First-principles data

Formula & Space group & Case & Theory & Remark & Result \\
\hline
Cu2ZnAl2 & P2/c & Mg substituting for Zn, 1 in 6 & HSE06 & doubtful: it includes the strain energy of another functional's geometry & substitution energy 0.09 eV \\
monoclinic Ag4 Zn1 & C2/m, monoclinic & - & WC & - & density of states within about 0.4 eV of the Fermi level 0.269 states/eV per atom \\